Q: What does r²SCAN+rVV10 give for In5Ga2Bi5 (space group C2/m, monoclinic)?
A: The reflectivity (450 nm) is 70 %, the reflectivity (550 nm) is 74 %, the reflectivity (633 nm) is 77 % and the reflectivity (650 nm) is 77 %.

Q: What does r²SCAN give for Ti4AuC2Bi (space group P-6m2)?
A: The reflectivity (450 nm) is 46 %, the reflectivity (550 nm) is 51 %, the reflectivity (633 nm) is 56 % and the reflectivity (650 nm) is 57 %.

Q: What does r²SCAN give for Zr4Cu2C (space group Fd-3m, cubic)?
A: The reflectivity (450 nm) is 45 %, the reflectivity (550 nm) is 43 %, the reflectivity (633 nm) is 54 % and the reflectivity (650 nm) is 53 %.

Task: estimate the r²SCAN result for BaSrPdO4 (space group I4mm).
Answer: reflectivity (450 nm) 20 %, reflectivity (550 nm) 14 %, reflectivity (633 nm) 32 % and reflectivity (650 nm) 34 %

Task: estimate the r²SCAN result for Ca2AgGa3 (space group Fmmm, orthorhombic).
Answer: reflectivity (450 nm) 45 %, reflectivity (550 nm) 57 %, reflectivity (633 nm) 64 % and reflectivity (650 nm) 64 %

Task: estimate the r²SCAN result for InGa2 (space group P6_3/mmc, hexagonal).
Answer: reflectivity (450 nm) 92 %, reflectivity (550 nm) 92 %, reflectivity (633 nm) 92 % and reflectivity (650 nm) 91 %

Q: What does r²SCAN give for V6PtAu (space group Pm-3, cubic)?
A: The reflectivity (450 nm) is 61 %, the reflectivity (550 nm) is 65 %, the reflectivity (633 nm) is 66 % and the reflectivity (650 nm) is 66 %.

Q: What does r²SCAN give for BaPdGa (space group P2_13, cubic)?
A: The reflectivity (450 nm) is 43 %, the reflectivity (550 nm) is 55 %, the reflectivity (633 nm) is 52 % and the reflectivity (650 nm) is 51 %.

Task: estimate the r²SCAN+rVV10 result for CaY2Te3 (space group P-3m1, trigonal).
Answer: reflectivity (450 nm) 14 %, reflectivity (550 nm) 15 %, reflectivity (633 nm) 25 % and reflectivity (650 nm) 29 %

Task: estimate the r²SCAN result for Y6RhS5 (space group C2/m, monoclinic).
Answer: reflectivity (450 nm) 32 %, reflectivity (550 nm) 34 %, reflectivity (633 nm) 49 % and reflectivity (650 nm) 50 %

Task: estimate the r²SCAN result for CrRuRhSi (space group F-43m, cubic).
Answer: reflectivity (450 nm) 52 %, reflectivity (550 nm) 54 %, reflectivity (633 nm) 55 % and reflectivity (650 nm) 55 %

Task: estimate the r²SCAN result for ZrNiB4 (space group Cmmm, orthorhombic).
Answer: reflectivity (450 nm) 40 %, reflectivity (550 nm) 47 %, reflectivity (633 nm) 47 % and reflectivity (650 nm) 48 %

Task: estimate the r²SCAN result for CoPdIn2 (space group P4/mmm, tetragonal).
Answer: reflectivity (450 nm) 46 %, reflectivity (550 nm) 46 %, reflectivity (633 nm) 44 % and reflectivity (650 nm) 43 %

Q: What does r²SCAN give for La2ScMg6 (space group P6/mmm, hexagonal)?
A: The reflectivity (450 nm) is 67 %, the reflectivity (550 nm) is 69 %, the reflectivity (633 nm) is 64 % and the reflectivity (650 nm) is 64 %.

Task: estimate the r²SCAN result for Zr5Sb3S (space group P6_3/mcm, hexagonal).
Answer: reflectivity (450 nm) 43 %, reflectivity (550 nm) 52 %, reflectivity (633 nm) 58 % and reflectivity (650 nm) 59 %

Q: What does r²SCAN give for Zr3RhPd2 (space group Cmmm, orthorhombic)?
A: The reflectivity (450 nm) is 37 %, the reflectivity (550 nm) is 50 %, the reflectivity (633 nm) is 61 % and the reflectivity (650 nm) is 62 %.

Q: What does r²SCAN+rVV10 give for rock-salt LaS (space group Fm-3m)?
A: The reflectivity (450 nm) is 25 %, the reflectivity (550 nm) is 28 %, the reflectivity (633 nm) is 65 % and the reflectivity (650 nm) is 68 %.

Q: What does r²SCAN+U+rVV10 give for TiF (space group P3m1)?
A: The reflectivity (450 nm) is 34 %, the reflectivity (550 nm) is 29 %, the reflectivity (633 nm) is 41 % and the reflectivity (650 nm) is 41 %.

Task: estimate the r²SCAN result for Ba2Hg3Pd7O14 (space group C2/m, monoclinic).
Answer: reflectivity (450 nm) 32 %, reflectivity (550 nm) 32 %, reflectivity (633 nm) 34 % and reflectivity (650 nm) 34 %

Q: What does r²SCAN give for Co2IrGa3 (space group P4/mmm)?
A: The reflectivity (450 nm) is 43 %, the reflectivity (550 nm) is 47 %, the reflectivity (633 nm) is 50 % and the reflectivity (650 nm) is 50 %.

Task: estimate the r²SCAN+rVV10 result for Pt3IrTe8 (space group C2/m, monoclinic).
Answer: reflectivity (450 nm) 58 %, reflectivity (550 nm) 58 %, reflectivity (633 nm) 57 % and reflectivity (650 nm) 57 %

Q: What does r²SCAN give for Sc4Pt5Ag (space group P4/mmm, tetragonal)?
A: The reflectivity (450 nm) is 39 %, the reflectivity (550 nm) is 43 %, the reflectivity (633 nm) is 48 % and the reflectivity (650 nm) is 49 %.

Task: estimate the r²SCAN result for Ca2Zn5Al (space group Cmcm, orthorhombic).
Answer: reflectivity (450 nm) 56 %, reflectivity (550 nm) 67 %, reflectivity (633 nm) 69 % and reflectivity (650 nm) 70 %

Q: What does r²SCAN give for YRhGa4 (space group Pmma, orthorhombic)?
A: The reflectivity (450 nm) is 60 %, the reflectivity (550 nm) is 59 %, the reflectivity (633 nm) is 60 % and the reflectivity (650 nm) is 60 %.

Q: What does r²SCAN give for ScMg3Zr2 (space group C2/m, monoclinic)?
A: The reflectivity (450 nm) is 58 %, the reflectivity (550 nm) is 61 %, the reflectivity (633 nm) is 62 % and the reflectivity (650 nm) is 62 %.

Q: What does r²SCAN give for La3Zn3Al (space group C2/m, monoclinic)?
A: The reflectivity (450 nm) is 60 %, the reflectivity (550 nm) is 62 %, the reflectivity (633 nm) is 60 % and the reflectivity (650 nm) is 60 %.

Q: What does r²SCAN+rVV10 give for Hg2GaCl (space group P21/m)?
A: The reflectivity (450 nm) is 56 %, the reflectivity (550 nm) is 48 %, the reflectivity (633 nm) is 43 % and the reflectivity (650 nm) is 42 %.

Q: What does r²SCAN give for Ni2TiGe (space group Fm-3m, cubic)?
A: The reflectivity (450 nm) is 52 %, the reflectivity (550 nm) is 46 %, the reflectivity (633 nm) is 46 % and the reflectivity (650 nm) is 44 %.

Q: What does r²SCAN give for SrPdAu4In (space group I-4m2)?
A: The reflectivity (450 nm) is 57 %, the reflectivity (550 nm) is 57 %, the reflectivity (633 nm) is 63 % and the reflectivity (650 nm) is 65 %.

Task: estimate the r²SCAN+rVV10 result for RhS4 (space group P2_1/c, monoclinic).
Answer: reflectivity (450 nm) 35 %, reflectivity (550 nm) 35 %, reflectivity (633 nm) 40 % and reflectivity (650 nm) 40 %

Task: estimate the r²SCAN result for CaPdTe (space group P6_3mc, hexagonal).
Answer: reflectivity (450 nm) 43 %, reflectivity (550 nm) 46 %, reflectivity (633 nm) 41 % and reflectivity (650 nm) 40 %

Q: What does r²SCAN give for Zr2TiPd4P4 (space group Pm, monoclinic)?
A: The reflectivity (450 nm) is 47 %, the reflectivity (550 nm) is 50 %, the reflectivity (633 nm) is 54 % and the reflectivity (650 nm) is 54 %.